formula	space group	system	method	remark	result
Bi10Mo3O24	C2	-	DFT-r2SCAN	-	highest thickness-shear piezoelectric coupling K² 0.8 %; highest transverse thin-film piezoelectric coefficient e_31,f 0.43 C/m2; (e_31,f²/ε)_max 0.6 GPa
Nb2Co2GaBi	No. 122	p-type conduction	HSE06 with spin–orbit coupling	-	S (300 K, doping 1e+18 cm⁻³) 495 μV K⁻¹; S (300 K, doping 1e+19 cm⁻³) 306 μV K⁻¹; S (300 K, doping 1e+20 cm⁻³) 167 μV K⁻¹; S (300 K, doping 1e+21 cm⁻³) 106 μV K⁻¹
α′-Ag3In	No. 221	-	DFT-r2SCAN	-	largest phonon frequency in the Brillouin zone 157 cm⁻¹; mean vibrational frequency 95 cm⁻¹; Debye temperature from the mean phonon frequency 182 K; largest phonon band gap 0 cm⁻¹; zero-point energy (ZPE) 17.6 meV per atom; gravimetric heat capacity at constant volume (298 K) 0.223 J/g·K
MoTe2	No. 187	-	HSE06 with spin–orbit coupling	-	S_undoped(600 K) -213 μV K⁻¹; S_undoped(900 K) -187 μV K⁻¹
SrCo3(P2O7)2	No. 14	at 300 K	r2SCAN+U	-	median mean free path Λ of thermal energy carriers 27 nm; median group velocity of heat-carrying phonons 3.2 km/s; median relaxation time of heat-carrying phonons 7.4 ps
BaCl2·H2O	Pnma	-	DFT-r2SCAN	-	high-frequency dielectric constant 2.78; phonon contribution to the static permittivity 5.95; refr. index 1.67; optical anisotropy Δn 0.008; optical reflectivity at photon energies below E_g 0.063; α_e 10.1 Å³ per formula unit
AlSbSe4	C2/m	at 600 K	r2SCAN+rVV10	metallic, and in good metals electrons carry most of the heat; the lattice part leaves out scattering by electrons, so may be too high	lattice thermal conductivity κ_L 3.1 W/(m K); isotopically pure κ_ph 3.1 W/(m K); polycrystalline lattice thermal conductivity (100 nm grain size) 2.3 W/(m K); phonon thermal diffusivity D_ph 1.9 mm²/s; ρc_v 1.67 MJ/(m³ K); heat-capacity-weighted relative anharmonic linewidth (% of phonon frequency) 4.8
Li2B10H10	No. 181	p-type conduction	HSE06 with spin–orbit coupling	The holes are so heavy that they may hop rather than move in bands, which the calculation assumes	S (600 K, doping 1e+18 cm⁻³) 879 μV K⁻¹; S (600 K, doping 1e+19 cm⁻³) 680 μV K⁻¹; S (600 K, doping 1e+20 cm⁻³) 482 μV K⁻¹; S (600 K, doping 1e+21 cm⁻³) 288 μV K⁻¹
C7H3N2NaO6	P3121	-	r2SCAN+rVV10 and r2SCAN	-	Fröhlich α (electrons) 5.52; mean longitudinal optical phonon energy 43 meV
CuScZrSe4	No. 74	conduction-band electrons	HSE06 with spin–orbit coupling	-	highest power factor normalised by the relaxation time at 300 K 4.1 ×10¹⁰ W/(m K² s); highest power factor normalised by the relaxation time at 600 K 15 ×10¹⁰ W/(m K² s); highest power factor normalised by the relaxation time at 900 K 30 ×10¹⁰ W/(m K² s)
BaCaGa4O8	No. 44	-	DFT-r2SCAN	-	largest phonon frequency in the Brillouin zone 807 cm⁻¹; highest longitudinal-optic mode frequency at the Brillouin zone centre 807 cm⁻¹; mean vibrational frequency 348 cm⁻¹; Debye temperature from the mean phonon frequency 667 K; largest phonon band gap 29 cm⁻¹; zero-point energy (ZPE) 64.6 meV per atom
Fe(C4H4N8)(SCN)2·2H2O	No. 2	conduction-band electrons	HSE06 with spin–orbit coupling	The electrons are so heavy that they may hop rather than move in bands, which the calculation assumes	S (900 K, doping 1e+18 cm⁻³) -748 μV K⁻¹; S (900 K, doping 1e+19 cm⁻³) -550 μV K⁻¹; S (900 K, doping 1e+20 cm⁻³) -351 μV K⁻¹; S (900 K, doping 1e+21 cm⁻³) -140 μV K⁻¹